| compound | space group | system | method | work function [eV] |
|---|---|---|---|---|
| CaF2-type PtAl2 | - | (111) surface, 13.6 Å thick film | PBEsol+SOC | 4.26 |
| Au | - | film, in (311) orientation,, ~12 Å thick | PBEsol | 5.14 |
| RbFe2As2 | I4/mmm | (101) surface, 10.7 Å thick film | LDA | 4.20 |
| NbWSi4 | C2/m | (100) surface, 8.0 Å thick film | r2SCAN | 4.35 |